Simulation summary

Calculations on orthorhombic barium calcium oxide (BaCaO4) (Cmmm) with PBEsol yield an average high-frequency dielectric constant of 3.631 and a long-wavelength index of refraction (isotropic average) of 1.906. With r2SCAN+D3(BJ)-ATM, we obtain for monoclinic barium tin oxide (BaSn2O3) (C2/c) (shear strain of +0.75% between the [001] and [010] directions) an average high-frequency dielectric constant of 5.400 and a long-wavelength index of refraction (isotropic average) of 2.324. With PBEsol, we obtain for trigonal lithium barium strontium arsenide (Li2BaSrAs2) (P-3m1) (remark: doubtful) an average high-frequency dielectric constant of 9.645 and a long-wavelength index of refraction (isotropic average) of 3.106. With r2SCAN+D3(BJ)-ATM, we obtain for rhombohedral lithium tantalum oxide (Li7TaO6) (R3) (-1.2% strain applied along the [0001] axis) an average high-frequency dielectric constant of 3.237, a long-wavelength index of refraction (isotropic average) of 1.799 and a n_e − n_o of 0.030. With PBEsol, we obtain for rhombohedral magnesium cadmium selenide (MgCd4Se5) (R3m) (remark: doubtful) an average high-frequency dielectric constant of 7.187, a direction-averaged lattice contribution to the thermal conductivity at 300 K of 5.954 W/mK, a phonon thermal conductivity κ_ph in the plane normal to c at 300 K of 6.481 W/mK, a Tr(κ_L)/3 at 300 K with zero isotopic mass variance of 6.085 W/mK and a long-wavelength index of refraction (isotropic average) of 2.681. With PBEsol, we obtain for cubic barium titanium palladium oxide (Ba2TiPdO6) (Fm-3m) (remark: doubtful) an average high-frequency dielectric constant of 10.54 and a long-wavelength index of refraction (isotropic average) of 3.246. With SOGGA, we obtain for monoclinic yttrium scandium oxide (YScO4) (Cm) (+2% biaxial strain parallel to (010), zero out-of-plane strain) an average high-frequency dielectric constant of 4.609 and a long-wavelength index of refraction (isotropic average) of 2.147. Calculations on monoclinic yttrium scandium indium nitride (Y3Sc2InN6) (C2/m) with r2SCAN+D3(BJ)-ATM (remark: doubtful) yield an average high-frequency dielectric constant of 8.669 and a long-wavelength index of refraction (isotropic average) of 2.944. With r2SCAN, we obtain for NaAcTe2 (P63/mmc) an average high-frequency dielectric constant of 5.697, a long-wavelength index of refraction (isotropic average) of 2.387 and a n_e − n_o of -0.153. With r2SCAN, we obtain for wurtzite CdSe (P6_3mc) (+1.5% strain applied along the [11-20] axis) (remark: doubtful) an average high-frequency dielectric constant of 6.408, a direction-averaged lattice contribution to the thermal conductivity at 300 K of 7.847 W/mK, a phonon thermal conductivity κ_ph in the plane normal to c at 300 K of 7.802 W/mK, a c-axis lattice thermal conductivity at 300 K of 7.938 W/mK, a Tr(κ_L)/3 at 300 K with zero isotopic mass variance of 8.025 W/mK and a long-wavelength index of refraction (isotropic average) of 2.531. In the lab, unstrained CdSe (P63mc) shows a refractive index of 2.4 (at 4300 nm). In the lab, unstrained CdSe (hexagonal, point group 6mm, P63mc) shows a thermal conductivity of 6.2 W/(m K) (single crystal, in the basal plane, 293 K) and a thermal conductivity of 6.9 W/(m K) (single crystal, along c, 293 K). In the lab, unstrained CdSe (wurtzite, P63mc) shows an electronic permittivity of 6.1 (directional average) and a thermal conductivity of 6.2 W/(m K) (single crystal). With PBEsol, we obtain for monoclinic sodium thallium cadmium selenide (NaTlCdSe2) (C2/m) (constrained to the NaTlCdTe2 lattice) (remark: doubtful) an average high-frequency dielectric constant of 6.778 and a long-wavelength index of refraction (isotropic average) of 2.603. With r2SCAN+D3(BJ), we obtain for monoclinic sodium lithium beryllium sulfide (NaLi3Be2S4) (Cm) an average high-frequency dielectric constant of 4.136 and a long-wavelength index of refraction (isotropic average) of 2.034. Calculations on monoclinic Mg2SrPAs (Cm) with r2SCAN yield an average high-frequency dielectric constant of 7.123 and a long-wavelength index of refraction (isotropic average) of 2.669. With r2SCAN+D3(BJ), we obtain for KRbPdH2 (Cmcm) an average high-frequency dielectric constant of 4.796 and a long-wavelength index of refraction (isotropic average) of 2.190. Calculations on Pb2F2ClBr (P4mm) with HLE16 yield an average high-frequency dielectric constant of 3.708 and a long-wavelength index of refraction (isotropic average) of 1.926. Calculations on cubic Pb6SiO8 (F-43m) with r2SCAN yield an average high-frequency dielectric constant of 4.701, a long-wavelength index of refraction (isotropic average) of 2.168 and a n_e − n_o of 0.000.